{"formula": "intermetallic NbW₂", "sg": "P3̄m1", "case": "neutral W-on-Nb antisite defect, 36 atoms per supercell", "xc": "DFT-r2SCAN", "mean outward shift of the defect site's first shell of neighbours [Å]": -0.016, "largest shift of a host atom [Å]": 0.025}
{"formula": "SrIr2B2", "sg": "Fddd", "case": "neutral Ir vacancy, 30-atom cell, from the pure elements", "xc": "PET-OMat-S (machine-learned potential)", "formation energy [eV]": 2.64}
{"formula": "Ti₃Nb₂C₂N₃", "sg": "I4/mmm", "case": "P substitutional on N (next to 2 Nb and 4 Ti), substitution level 1/15", "xc": "DFT-PBEsol", "density of states within about 0.4 eV of the Fermi level [states/eV per atom]": 0.381}
{"formula": "Li₂B₂S₅", "sg": "Cmcm", "xc": "r2SCAN+D4", "calculated widest gap near the Fermi level [eV]": 2.798, "calculated gap between filled and empty levels [eV]": 2.798}
{"formula": "intermetallic La₂Ru₂Al", "sg": "C2/c", "xc": "DFT-PBEsol", "formation energy [eV/atom]": -0.36}
{"formula": "strontium magnesium carbide (SrMgC₄)", "sg": "C2/m", "xc": "DFT-PBEsol", "hole mass (harmonic mean over directions) [m_e]": 1.963}
{"formula": "intermetallic YGa₃Al₂(101̄0)", "sg": "P3̄m1", "case": "3.9 Å thick film", "xc": "DFT (LDA)", "work function [eV]": 4.47}
{"formula": "WVS₃Se", "sg": "Imm2", "case": "neutral Se-on-W antisite defect, 24-atom supercell, referenced to the pure elements", "xc": "DFT (LDA)", "remark": "doubtful: it includes the strain energy of another functional's geometry", "formation energy [eV]": 6.18}
{"formula": "intermetallic Co₃Ni₃In₂", "sg": "Fmmm", "xc": "DFT (LDA)", "net magnetic moment [μB/atom]": 0.58}
{"formula": "intermetallic TiNb(110)", "sg": "P4/mmm", "case": "14.5 Å thick film", "xc": "vdW-DF-cx", "density of states within about 0.2 eV of the Fermi level [states/eV per atom]": 1.575}
{"formula": "NbCrP", "sg": "P-62m", "xc": "MACE-MPA-0 (machine-learned potential)", "volume [Å³/atom]": 13.3}
{"formula": "intermetallic Ta₂Pd₉Zn", "sg": "P4/mmm", "case": "neutral vacant Ta site, 24 atoms per supercell", "xc": "DFT-HSE06", "density of states within about 0.4 eV of the Fermi level [states/eV per atom]": 0.436}